Calculated properties

Formula  Space group  Theory  Formation energy [eV/atom]
Ta2NiP  Amm2  DFT-r2SCAN  -0.74
Li3Cr2O5  P1  r2SCAN+U  -2.29
Nb3Cr3BP2  P-62m  DFT-r2SCAN  -0.64
NaLiGeO3  Cc  DFT-r2SCAN  -2.03
BaThAt6  P-31c  DFT-r2SCAN  -1.38
CoPdAs  P-62m  DFT-r2SCAN  -0.19
RbIn2SbO6  P1  DFT-r2SCAN  -1.76
RuRh7Ga8  Pm-3m  DFT-r2SCAN  -0.70
Mo3Ga3GeSi2  C2  DFT-r2SCAN  -0.23
CaCoSi2O6  C2/c  r2SCAN+U  -2.89
AgIn5Se8  P-42m  r2SCAN+rVV10  -0.62
Zr2AgCd  P4/mmm  optB86b-vdW  -0.10
KBaAu3Sb2  R-3m  r2SCAN+rVV10  -0.61
CsInS2  I-4  DFT-PBE  -0.92
Y2GaAs  Cmcm  DFT-r2SCAN  -1.27
cubic perovskite RbGeBr3  -  rev-vdW-DF2  -1.09